Simulation summary

At the r2SCAN level, a substitutional silver dopant (Ag(Fe)) in ferrite (iron) (1 of 32 replaced) (remark: doubtful) shows a net spin moment of the cell of 82.3 μB.